We ran r2SCAN shifted to the HSE06 gap on CuScW2O8 (C2/c) and found that its refractive index at long wavelengths is 2.58, its electronic permittivity is 6.67, its refractive index at 589 nm is 3.34, its birefringence at long wavelengths is 0.313, its birefringence at 589 nm is 0.737 and its onset of direct absorption at 1 per μm is 2.06 eV.